Crystal  Space group  Method  Remark  Formation energy [eV per atom]
TaVSi2  P2/m, No. 10  DFT-r2SCAN  -  -0.25
Cd5Se2Te3  R3m, No. 160  MS1  -  -0.50
Mg2HgI4  R-3m  vdW-DF2  -  -1.18
Cs3H2F  Immm, No. 71  r2SCAN+SOC  -  -1.13
Sc6InGa2S3  C2/m, No. 12  vdW-DF3-opt2  -  -1.31
Be2Ge2P3As  C2  DFT-HSE06  -  -0.32
Pd2AgZn  P4/mmm, No. 123  RPA@r2SCAN  -  -0.40
IrPdCuGa  F-43m, No. 216  DFT (LDA)  -  -0.32
TiCu2Pt  P4mm, No. 99  DFT-HSE06  doubtful: it includes the strain energy of another functional's geometry  -0.32
Hf6Al3CN2  C2/m, No. 12  r2SCAN+SOC  -  -1.01
NaTiFeBiO6  R3, No. 146  OFR2  doubtful: it includes the strain energy of another functional's geometry  -1.90
HgCdZn2Se4  Pmm2, No. 25  DFT-r2SCAN  -  -0.66
CsKPdH2  I4mm, No. 107  DFT-PBEsol  -  -0.23
Li2LaAgI6  P-3m1, No. 164  vdW-DF3-opt1  -  -1.27
Zr2Mg  I4/mmm, No. 139  DFT-r2SCAN  -  -0.01
Sc2YN3  Cmcm, No. 63  DFT-r2SCAN  -  -2.05
RbCuS  P6_3/mmc, No. 194  vdW-DF-cx  -  -0.85
In2Al3As4Sb  Cm, No. 8  r2SCAN+D3(BJ)-ATM  -  -0.44
Sn5Ge3Si2  Cm  DFT-r2SCAN  -  0.08
La2GeSi  Amm2, No. 38  PET-OMAD-S (machine-learned potential)  -  -0.82
Y2CN2O2  P-3m1, No. 164  DFT-r2SCAN  -  -2.43
Zr3PdAu5Al3  Imm2  DFT-PBEsol  -  -0.64
NaAlSe2  C2/c, No. 15  MS2  doubtful: it includes the strain energy of another functional's geometry  -1.12
RbCdSbF6  P312, No. 149  DFT-r2SCAN  -  -2.52